Computed values

polar o-phase (Pca21) ZrO2 (001) film with 6 layers of metal ions and vacuum on both sides, polar axis along c, 1×2 supercell (53 Å²) with 2 OH⁻ adsorbed on the positive surface and 2 H⁺ on the negative surface, 1 Ba substituting for Zr and 1 oxygen vacancy, dopants in the outermost cation layer of the negative polar surface; PBEsol on r2SCAN+rVV10 geometries (remark: the same calculation in r2SCAN+rVV10 missed its lab check; includes a lasting rearrangement of the host); segregation energy from the film's middle (negative if favorable) -2.218 eV per Ba